Cs3Ce3SnS8 (R-3m)
functional: r2SCAN+rVV10
plasma frequency ωp: 1.18 eV
r.m.s. Fermi speed: 1.23 ×10⁵ m/s
product of electrical resistivity ρ and carrier mean free path λ: 126 ×10⁻¹⁶ Ω m²
smallest intraband plasma frequency: 0.22 eV
maximum plasma energy ħω_p: 1.43 eV
figure of merit ρλ along the optimal transport axis: 85.1 ×10⁻¹⁶ Ω m²

Y4PNS2 (P2/m)
functional: r²SCAN
plasma frequency ωp: 3.92 eV
r.m.s. Fermi speed: 6.43 ×10⁵ m/s
product of electrical resistivity ρ and carrier mean free path λ: 21.7 ×10⁻¹⁶ Ω m²
smallest intraband plasma frequency: 3.62 eV
maximum plasma energy ħω_p: 4.22 eV
figure of merit ρλ along the optimal transport axis: 19.0 ×10⁻¹⁶ Ω m²

As10Te3 (R-3m)
functional: r2SCAN+rVV10
plasma frequency ωp: 1.59 eV
r.m.s. Fermi speed: 5.39 ×10⁵ m/s
product of electrical resistivity ρ and carrier mean free path λ: 110 ×10⁻¹⁶ Ω m²
smallest intraband plasma frequency: 1.36 eV
maximum plasma energy ħω_p: 1.70 eV
figure of merit ρλ along the optimal transport axis: 101 ×10⁻¹⁶ Ω m²

TiNbMoCo (F-43m)
functional: r²SCAN
plasma frequency ωp: 3.95 eV
r.m.s. Fermi speed: 4.71 ×10⁵ m/s
product of electrical resistivity ρ and carrier mean free path λ: 15.8 ×10⁻¹⁶ Ω m²

CaY2Rh2 (P4/mbm)
functional: r²SCAN
plasma frequency ωp: 2.92 eV
r.m.s. Fermi speed: 3.43 ×10⁵ m/s
product of electrical resistivity ρ and carrier mean free path λ: 22.3 ×10⁻¹⁶ Ω m²
smallest intraband plasma frequency: 2.62 eV
maximum plasma energy ħω_p: 3.44 eV
figure of merit ρλ along the optimal transport axis: 16.6 ×10⁻¹⁶ Ω m²

V5WAl2 (Pbam)
functional: r²SCAN
plasma frequency ωp: 2.55 eV
r.m.s. Fermi speed: 2.22 ×10⁵ m/s
product of electrical resistivity ρ and carrier mean free path λ: 18.4 ×10⁻¹⁶ Ω m²
smallest intraband plasma frequency: 2.46 eV
maximum plasma energy ħω_p: 2.64 eV
figure of merit ρλ along the optimal transport axis: 17.8 ×10⁻¹⁶ Ω m²

Ca2Rh5GaSi2 (P4/mbm)
functional: r²SCAN
plasma frequency ωp: 2.86 eV
r.m.s. Fermi speed: 4.47 ×10⁵ m/s
product of electrical resistivity ρ and carrier mean free path λ: 28.7 ×10⁻¹⁶ Ω m²
smallest intraband plasma frequency: 2.44 eV
maximum plasma energy ħω_p: 3.56 eV
figure of merit ρλ along the optimal transport axis: 17.4 ×10⁻¹⁶ Ω m²

ZrRhPtIn (F-43m)
functional: r²SCAN
plasma frequency ωp: 4.79 eV
r.m.s. Fermi speed: 5.28 ×10⁵ m/s
product of electrical resistivity ρ and carrier mean free path λ: 11.6 ×10⁻¹⁶ Ω m²

ZrTa3B4 (Pmm2)
functional: r²SCAN
plasma frequency ωp: 3.72 eV
r.m.s. Fermi speed: 5.38 ×10⁵ m/s
product of electrical resistivity ρ and carrier mean free path λ: 20.6 ×10⁻¹⁶ Ω m²
smallest intraband plasma frequency: 2.84 eV
maximum plasma energy ħω_p: 4.61 eV
figure of merit ρλ along the optimal transport axis: 14.3 ×10⁻¹⁶ Ω m²

CoRh2Zn (P4/mmm)
functional: r²SCAN
plasma frequency ωp: 5.19 eV
r.m.s. Fermi speed: 4.70 ×10⁵ m/s
product of electrical resistivity ρ and carrier mean free path λ: 11.6 ×10⁻¹⁶ Ω m²
smallest intraband plasma frequency: 4.91 eV
maximum plasma energy ħω_p: 5.32 eV
figure of merit ρλ along the optimal transport axis: 10.4 ×10⁻¹⁶ Ω m²

La4IrZn (F-43m)
functional: r²SCAN
plasma frequency ωp: 1.51 eV
r.m.s. Fermi speed: 1.88 ×10⁵ m/s
product of electrical resistivity ρ and carrier mean free path λ: 43.4 ×10⁻¹⁶ Ω m²

ZrZnGe2 (P4/nmm)
functional: r²SCAN
plasma frequency ωp: 2.71 eV
r.m.s. Fermi speed: 6.23 ×10⁵ m/s
product of electrical resistivity ρ and carrier mean free path λ: 44.9 ×10⁻¹⁶ Ω m²
smallest intraband plasma frequency: 1.54 eV
maximum plasma energy ħω_p: 3.13 eV
figure of merit ρλ along the optimal transport axis: 34.9 ×10⁻¹⁶ Ω m²